DFT results

- niobium platinum silicide (Nb2PtSi2) (C2/m): DFT-r2SCAN small-sphere absorption in water over the 400–700 nm range 12 μm²/μm³, small-sphere absorption in water over the 700–1350 nm range 4.3 μm²/μm³
- Sc5Cu2Ga5 intermetallic (C2/m): DFT-r2SCAN small-sphere absorption in water over the 400–700 nm range 15 μm²/μm³, small-sphere absorption in water over the 700–1350 nm range 5.1 μm²/μm³